At the DFT (PBEsol) level, Mg4Pt2GaPb [P-6m2] shows a density of states within about 0.2 eV of the Fermi level of 0.212 states/eV per atom.
At the r2SCAN meta-GGA level, NbMoAuAl5 [Pmm2, No. 25] shows a density of states within about 0.2 eV of the Fermi level of 0.312 states/eV per atom, a shear modulus (Hill average) of 94.56 GPa, a Young's modulus (Hill average) of 234.4 GPa, a Poisson's ratio (Hill average) of 0.239, a longitudinal speed of sound in a polycrystal of 6.308 km/s and a transverse speed of sound in a polycrystal of 3.692 km/s.